Compound  Symmetry  Case  Functional  Quadrupole coupling eQVzz/h of ⁶⁹Ga [MHz]  Net spin on the atom (in its Voronoi cell) [electrons]
wurtzite GaN  P6_3mc  substitutional lithium on the gallium site adjacent to a hydrogen interstitial defect, charge +1, spin 1, about Cs symmetry, nucleus: Ga with 4 N at 1.93 to 1.95 Å, 1.95 Å from the atom with the most spin, mean of 2 alike, the lower in isotropic coupling's size of 2 such  PBEsol on HSE06 geometries  8.39  0.000
beta-Ga2O3  C2/m  Al on Ga's site next to Fe on Ga's site, charge 0, spin 5/2, on the Ga site with 6 O at a mean 2.00 Å and the Ga site with 6 O at a mean 2.00 Å, about C1 symmetry, nucleus: Ga with 4 O at 1.83 to 1.86 Å, 3.3 Å from the atom with the most spin  DD-PBE0 on HSE06 geometries  14.7  0.005